DFT results

1. bare Cu(111) surface, reaction SiMe2(nOct)(NMe2) → SiMe2(nOct)* + NMe2* (SiMe2(nOct)(NMe2) = (dimethylamino)dimethyl(octyl)silane), 1.48 nm² supercell, gas pressure 10 Pa: transition-state theory on optB88-vdW//r2SCAN+rVV10 (remark: r2SCAN+rVV10 missed its lab check on sticking probabilities; crowded by its periodic images; the product can fall back, so it assumes a further step that takes 1 s; with estimated vibrations) log10 of the net rate per site in s⁻¹ at 150 °C, ignoring competing reactions -10.2, log10 of the net rate per site in s⁻¹ at 250 °C, ignoring competing reactions -8.9, log10 of the net rate per site in s⁻¹ at 350 °C, ignoring competing reactions -10.2, log10 of the net rate per site in s⁻¹ at 450 °C, ignoring competing reactions -11.3
2. Si(100)-(2×1), with one H on each dimer atom, reacted 2,2,6,6-tetramethyl-3,5-heptanedione (enol) (turned into C11H21O2 (with H from the slab, on Si)), coverage 0.42 per nm²: r2SCAN on r2SCAN+rVV10 geometries (remark: other products may be lower) vacuum level with the adsorbate relative to that of the adsorbate-free surface -0.10 eV